Computed values

According to transition-state theory on HSE06-D3(BJ)//r²SCAN+rVV10 (no better than guessing on published processes), the initial uptake of PH3 with no inhibitor on clean Ge(100)-p(2×2) with buckled dimers vs. amorphous SiO2 with 4.1 OH/nm² (under 10 Pa of precursor) (remark: r2SCAN+rVV10 missed its lab check on sticking probabilities; first steps on ideal surfaces, not a film's selectivity; one patch of a glass that a learned potential made; the limits are for a further step that takes 1 s or no time; the slab has a lower form; this approach missed its lab check on selectivity; uptake on bare Ge may be too low) has a lower bound on log10 of the ratio of the uptake rate on bare Ge to that on SiO2 at 400 °C of 11.5, a lower bound on log10 of the ratio of the uptake rate on bare Ge to that on SiO2 at 500 °C of 8.4, a lower bound on log10 of the ratio of the uptake rate on bare Ge to that on SiO2 at 600 °C of 6.0, an upper limit at 400 °C of log10(uptake rate on bare Ge / uptake rate on SiO2) of 20.7, an upper limit at 500 °C of log10(uptake rate on bare Ge / uptake rate on SiO2) of 19.2 and an upper limit at 600 °C of log10(uptake rate on bare Ge / uptake rate on SiO2) of 17.1.